Simulation summary

Formula, Symmetry, System, Functional, Remark, Result
Zr₃WN₆, No. 36, -, r²SCAN, -, ΔE_f -1.42 eV atom⁻¹
MgTi₄O₉, No. 2, -, HSE06, -, net magnetization 0.00 Bohr magnetons per atom
Sr₂AgCu₂V₃O₁₂, No. 70, -, r2SCAN+U, the magnetic order is undecided, net magnetization 0.00 Bohr magnetons per atom
CaMnB4, P4/mmm, -, r²SCAN, -, incompressibility 153 GPa
Cs2Ag2GeTe4, Ibam, no spin, r²SCAN, -, mean atomic volume 36.3 Å³ per atom
GaSnBi, No. 160, -, r2SCAN+rVV10, -, net magnetization 0.00 Bohr magnetons per atom
La2NiO4, P42/ncm, "double counting: following, bands: r2scan, kelvin: 600, wavelength: 633", r2SCAN+DMFT at 600 K with no U on the anions, -, DMFT-calculated reflectivity R at λ = 633 nm 15 %; DMFT-calculated linear absorption coefficient for 633 nm light 0.1 per μm; optical absorption edge of the insulator at α = 5 μm⁻¹ from dynamical mean-field theory 4.3 eV; DMFT solar absorptance of a 200 nm film 4 %
Ni₆Si₂B, No. 189, -, PBEsol, -, calculated density 7.76 g/cc; formation energy with respect to competing phases -11 meV per atom; DOS at the Fermi level 0.43 per eV per atom